DFT results

Crystal	Case	Functional	Remark	Result
a-In-Ga-O (cation ratio In:Ga = 1:2)	O atom (bonded to 3 Ga; 2.88 Å from the defect) at an O vacancy with one H 4.3 Å away (charge +1; as H on metal; the missing O was bonded to 1 In and 2 Ga; the metals nearest to the vacant site are Ga at 1.9 Å, In at 2.0 Å, Ga at 2.3 Å, In at 2.9 Å and Ga at 3.5 Å)	LAK on r2SCAN geometries	such values missed their lab check; a learned potential made the glass	¹⁷O NMR quadrupolar coupling parameter C_Q 4.57 MHz
amorphous In-Ga-Zn-O (In:Ga:Zn = 1:2:1)	O atom (bonded to 1 In, 1 Ga and 1 Zn; 2.55 Å from the defect) at interstitial H (charge -1; as a hydroxyl; nearest metals In at 2.5 Å, Zn at 2.6 Å, In at 2.7 Å, In at 2.7 Å and Zn at 2.8 Å)	HSE06 on r2SCAN geometries	such values missed their lab check; a learned potential made the glass; it may ionize in a larger cell; metals trap two of the electrons, and in HSE06 such forms are almost never as stable as charge +1; includes a lasting rearrangement of the glass; the sign means little, as η is near 1	¹⁷O NMR quadrupolar coupling parameter C_Q 3.87 MHz
amorphous InGaZnO4 generated with a cooling rate of 270 K/ps	O atom (bonded to 3 Ga; 3.14 Å from the defect) at interstitial H (charge +1; as a hydroxyl; nearest metals Zn at 2.3 Å, Zn at 2.5 Å, Ga at 2.7 Å, Ga at 3.0 Å and In at 3.0 Å)	HSE06 on r2SCAN geometries	such values missed their lab check; a learned potential made the glass	¹⁷O NMR quadrupolar coupling parameter C_Q 6.15 MHz
a-In-Zn-O (cation ratio In:Zn = 1:5)	O atom (bonded to 1 In and 3 Zn at 1.93 to 2.32 Å), quenched, defect-free, sample ID 6	LAK on r2SCAN geometries	such values missed their lab check; a learned potential made the glass	¹⁷O NMR quadrupolar coupling parameter C_Q 1.98 MHz
amorphous In-Ga oxide (In:Ga = 2:1)	O atom (bonded to 2 In and 1 Ga at 1.90 to 2.14 Å), defect-free, quenched sample 5	LAK on r2SCAN geometries	such values missed their lab check; a learned potential made the glass	¹⁷O NMR quadrupolar coupling parameter C_Q 5.29 MHz
a-Ga-Zn-O (cation ratio Ga:Zn = 2:1)	O atom (bonded to 3 Ga; 2.61 Å from the defect) at an O vacancy (charge 0; the missing O was bonded to 2 Ga and 1 Zn; nearest metals Ga at 1.2 Å, Ga at 1.5 Å, Zn at 2.7 Å, Ga at 3.5 Å and Zn at 3.6 Å)	DFT-r2SCAN	such values missed their lab check; a learned potential made the glass; includes a lasting rearrangement of the glass	¹⁷O NMR quadrupolar coupling parameter C_Q 5.46 MHz; asymmetry parameter of the nuclear quadrupole interaction 0.75
amorphous In-Zn oxide (In:Zn = 5:1)	O atom (bonded to 3 In and 1 Zn at 2.01 to 2.50 Å), defect-free, quenched sample 7	LAK on r2SCAN geometries	such values missed their lab check; a learned potential made the glass	¹⁷O NMR quadrupolar coupling parameter C_Q 2.66 MHz
amorphous In-Ga-Zn-O (In:Ga:Zn = 2:1:3)	O atom (bonded to 1 In and 3 Zn; 3.05 Å from the defect) at an O vacancy (charge 0; the missing O was bonded to 3 In and 1 Zn; nearest metals In at 2.2 Å, In at 2.3 Å, Zn at 2.4 Å, Zn at 3.2 Å and Zn at 3.2 Å)	HSE06 on r2SCAN geometries	such values missed their lab check; a learned potential made the glass; it may ionize in a larger cell; includes a lasting rearrangement of the glass; the sign means little, as η is near 1	¹⁷O NMR quadrupolar coupling parameter C_Q 1.29 MHz
amorphous In-Ga-Zn-O (In:Ga:Zn = 10:1:1)	O atom (bonded to 3 In and 1 Zn at 2.12 to 2.18 Å), quenched, defect-free, sample ID 7	r2SCAN with semicore states	such values missed their lab check; a learned potential made the glass	¹⁷O NMR quadrupolar coupling parameter C_Q 2.51 MHz
amorphous In-Ga-Zn-O (In:Ga:Zn = 5:1:3)	O atom (bonded to 3 In and 1 Ga; 3.95 Å from the defect) at interstitial H (charge +1; as a hydroxyl; nearest metals In at 2.5 Å, In at 2.6 Å, Zn at 2.6 Å, In at 2.7 Å and Zn at 2.7 Å)	DFT-r2SCAN	such values missed their lab check; a learned potential made the glass	¹⁷O NMR quadrupolar coupling parameter C_Q 1.25 MHz; asymmetry parameter of the nuclear quadrupole interaction 0.51
a-In-Ga-O (cation ratio In:Ga = 3:1)	O atom (bonded to 3 In and 1 Ga; 3.19 Å from the defect) at an O vacancy (charge 0; the missing O was bonded to 4 In; nearest metals In at 1.8 Å, In at 2.0 Å, In at 2.4 Å, In at 2.6 Å and In at 3.3 Å)	LAK on r2SCAN geometries	such values missed their lab check; a learned potential made the glass; it may ionize in a larger cell	¹⁷O NMR quadrupolar coupling parameter C_Q -1.33 MHz
amorphous Ga-Zn oxide (Ga:Zn = 1:5)	O atom (neighbours Zn at 2.00 Å (which has 4 O), Zn at 2.01 Å (4 O), Zn at 2.05 Å (4 O), Zn at 2.06 Å (4 O); 2.86 Å from the defect) at an O vacancy (charge +2; the missing O was bonded to 1 Ga and 3 Zn; nearest metals Zn at 2.2 Å, Zn at 2.4 Å, Zn at 2.8 Å, Ga at 2.9 Å and Ga at 3.1 Å)	DFT-r2SCAN	such values missed their lab check; a learned potential made the glass; includes a lasting rearrangement of the glass	¹⁷O NMR quadrupolar coupling parameter C_Q -0.85 MHz; asymmetry parameter of the nuclear quadrupole interaction 0.70
amorphous In-Ga-Zn-O (In:Ga:Zn = 2:3:1)	O atom (bonded to 3 Ga; 3.02 Å from the defect) at an O vacancy (charge +2; the missing O was bonded to 2 In and 2 Ga; nearest metals Ga at 2.1 Å, In at 2.3 Å, Ga at 2.4 Å, In at 2.7 Å and Ga at 3.3 Å)	DFT-r2SCAN	such values missed their lab check; a learned potential made the glass; the sign means little, as η is near 1	¹⁷O NMR quadrupolar coupling parameter C_Q 4.58 MHz; asymmetry parameter of the nuclear quadrupole interaction 0.96
amorphous In-Ga-Zn oxide (In:Ga:Zn = 1:4:1)	O atom (bonded to 1 In, 1 Ga and 2 Zn; 2.81 Å from the defect) at interstitial H (charge -1; as H on metal; nearest metals In at 1.9 Å, Ga at 1.9 Å, Zn at 2.6 Å, Ga at 2.8 Å and Zn at 3.1 Å)	LAK on r2SCAN geometries	such values missed their lab check; a learned potential made the glass; usually not the lowest form at this charge; includes a lasting rearrangement of the glass; the sign means little, as η is near 1	¹⁷O NMR quadrupolar coupling parameter C_Q 1.80 MHz
amorphous In-Ga-Zn oxide (In:Ga:Zn = 1:3:6)	O atom (bonded to 4 Zn; 3.11 Å from the defect) at interstitial H (charge -1; as H on metal; nearest metals Zn at 1.7 Å, Zn at 1.7 Å, Ga at 2.9 Å, Zn at 3.1 Å and Ga at 3.4 Å)	HSE06 on r2SCAN geometries	such values missed their lab check; a learned potential made the glass; usually not the lowest form at this charge	¹⁷O NMR quadrupolar coupling parameter C_Q 2.35 MHz
amorphous In-Ga-Zn-O (In:Ga:Zn = 3:2:1)	O atom (bonded to 2 In and 1 Ga; 3.97 Å from the defect) at an O vacancy (charge 0; the missing O was bonded to 1 In, 1 Ga and 1 Zn; nearest metals In at 1.8 Å, Ga at 2.5 Å, Zn at 2.6 Å, Zn at 2.7 Å and In at 3.3 Å)	HSE06 on r2SCAN geometries	such values missed their lab check; a learned potential made the glass; it may ionize in a larger cell	¹⁷O NMR quadrupolar coupling parameter C_Q 3.89 MHz
a-In-Ga-O (cation ratio In:Ga = 1:1)	O atom (bonded to 2 In and 2 Ga; 2.81 Å from the defect) at an O vacancy holding one H (charge -1; as H on metal; the missing O was bonded to 2 In and 1 Ga; nearest metals Ga at 1.5 Å, In at 1.8 Å, In at 2.3 Å, Ga at 3.0 Å and Ga at 3.3 Å)	LAK on r2SCAN geometries	such values missed their lab check; a learned potential made the glass; it may ionize in a larger cell; metals trap two of the electrons, and in HSE06 such forms are almost never as stable as charge +1	¹⁷O NMR quadrupolar coupling parameter C_Q 3.94 MHz
amorphous Ga2O3	O atom (bonded to 3 Ga at 1.86 to 1.93 Å) (the highest in coupling of 3 such), defect-free, quenched sample 5	LAK on r2SCAN geometries	such values missed their lab check; a learned potential made the glass	¹⁷O NMR quadrupolar coupling parameter C_Q 6.27 MHz
a-In-Zn-O (cation ratio In:Zn = 2:1)	O atom (bonded to 2 In and 1 Zn at 1.90 to 2.07 Å), quenched, defect-free, sample ID 5	LAK on r2SCAN geometries	such values missed their lab check; a learned potential made the glass	¹⁷O NMR quadrupolar coupling parameter C_Q 5.25 MHz
a-In-Ga-O (cation ratio In:Ga = 1:5)	O atom (bonded to 1 In and 3 Ga at 1.86 to 2.60 Å), quenched, defect-free, sample ID 3	r2SCAN with semicore states	such values missed their lab check; a learned potential made the glass; the sign means little, as η is near 1	¹⁷O NMR quadrupolar coupling parameter C_Q 3.43 MHz
a-In-Zn-O (cation ratio In:Zn = 1:3)	O atom (bonded to 4 Zn; 2.88 Å from the defect) at interstitial H (charge -1; as H on metal; nearest metals Zn at 1.7 Å, In at 1.9 Å, Zn at 2.2 Å, In at 2.5 Å and Zn at 2.9 Å)	DFT-r2SCAN	such values missed their lab check; a learned potential made the glass; usually not the lowest form at this charge	¹⁷O NMR quadrupolar coupling parameter C_Q -2.60 MHz; asymmetry parameter of the nuclear quadrupole interaction 0.79
amorphous Ga-Zn oxide (Ga:Zn = 1:2)	O atom (bonded to 2 Ga and 1 Zn; 2.87 Å from the defect) at an O vacancy holding one H (charge -1; as H on metal; the missing O was bonded to 1 Ga and 3 Zn; nearest metals Ga at 1.8 Å, Zn at 2.1 Å, Zn at 2.2 Å, Zn at 2.8 Å and Zn at 3.2 Å)	HSE06 on r2SCAN geometries	such values missed their lab check; a learned potential made the glass; metals trap two of the electrons, and in HSE06 such forms are almost never as stable as charge +1	¹⁷O NMR quadrupolar coupling parameter C_Q -4.35 MHz
amorphous In-Ga-Zn-O (In:Ga:Zn = 3:1:2)	O atom (bonded to 2 In and 1 Ga; 2.68 Å from the defect) at an O vacancy with one H 2.0 Å away (charge -1; as H on metal; the missing O was bonded to 3 In; the metals nearest to the vacant site are In at 1.7 Å, In at 1.7 Å, In at 2.2 Å, Ga at 3.6 Å and Ga at 3.6 Å)	LAK on r2SCAN geometries	such values missed their lab check; a learned potential made the glass; metals trap two of the electrons, and in HSE06 such forms are almost never as stable as charge +1	¹⁷O NMR quadrupolar coupling parameter C_Q 3.96 MHz
a-In-Zn-O (cation ratio In:Zn = 1:1)	O atom (bonded to 3 In and 1 Zn; 2.62 Å from the defect) at interstitial H (charge -1; as H on metal; nearest metals Zn at 1.6 Å, In at 1.9 Å, Zn at 2.2 Å, In at 3.2 Å and In at 3.2 Å)	DFT-r2SCAN	such values missed their lab check; a learned potential made the glass; usually not the lowest form at this charge	¹⁷O NMR quadrupolar coupling parameter C_Q 2.59 MHz; asymmetry parameter of the nuclear quadrupole interaction 0.35
a-Ga-Zn-O (cation ratio Ga:Zn = 1:1)	O atom (bonded to 2 Ga and 1 Zn; 1.93 Å from the defect) at an O vacancy (charge +2; the missing O was bonded to 1 Ga and 3 Zn; nearest metals Ga at 2.2 Å, Zn at 2.7 Å, Zn at 2.8 Å, Zn at 2.8 Å and Zn at 3.1 Å)	DFT-r2SCAN	such values missed their lab check; a learned potential made the glass; includes a lasting rearrangement of the glass; the sign means little, as η is near 1	¹⁷O NMR quadrupolar coupling parameter C_Q -4.45 MHz; asymmetry parameter of the nuclear quadrupole interaction 0.98
amorphous In-Ga-Zn-O (In:Ga:Zn = 3:1:1)	O atom (bonded to 3 In and 1 Zn; 2.99 Å from the defect) at an O vacancy with one H 2.7 Å away (charge -1; as H on metal; the missing O was bonded to 2 In and 1 Ga; the metals nearest to the vacant site are In at 1.5 Å, Ga at 1.7 Å, In at 2.9 Å, Zn at 3.2 Å and In at 3.3 Å)	HSE06 on r2SCAN geometries	such values missed their lab check; a learned potential made the glass; metals trap two of the electrons, and in HSE06 such forms are almost never as stable as charge +1; includes a lasting rearrangement of the glass	¹⁷O NMR quadrupolar coupling parameter C_Q -3.70 MHz
a-Ga-Zn-O (cation ratio Ga:Zn = 5:1)	O atom (bonded to 3 Ga; 3.68 Å from the defect) at interstitial H (charge +1; as a hydroxyl; nearest metals Ga at 2.4 Å, Ga at 2.4 Å, Ga at 2.8 Å, Zn at 2.9 Å and Ga at 3.0 Å)	DFT-r2SCAN	such values missed their lab check; a learned potential made the glass	¹⁷O NMR quadrupolar coupling parameter C_Q 5.62 MHz; asymmetry parameter of the nuclear quadrupole interaction 0.47
amorphous In-Zn oxide (In:Zn = 1:2)	O atom (bonded to 2 In and 2 Zn; 3.13 Å from the defect) at interstitial H (charge -1; as H on metal; nearest metals Zn at 1.6 Å, Zn at 1.7 Å, In at 2.8 Å, Zn at 2.8 Å and Zn at 3.3 Å)	DFT-r2SCAN	such values missed their lab check; a learned potential made the glass; usually not the lowest form at this charge	¹⁷O NMR quadrupolar coupling parameter C_Q 2.48 MHz; asymmetry parameter of the nuclear quadrupole interaction 0.76
amorphous In-Ga-Zn-O (In:Ga:Zn = 5:1:6)	O atom (bonded to 3 In at 2.07 to 2.08 Å), quenched, defect-free, sample ID 5	r2SCAN with semicore states	such values missed their lab check; a learned potential made the glass	¹⁷O NMR quadrupolar coupling parameter C_Q 4.76 MHz
a-In2O3	O atom (bonded to 4 In at 2.13 to 2.19 Å), quenched, defect-free, sample ID 5	LAK on r2SCAN geometries	such values missed their lab check; a learned potential made the glass	¹⁷O NMR quadrupolar coupling parameter C_Q -0.80 MHz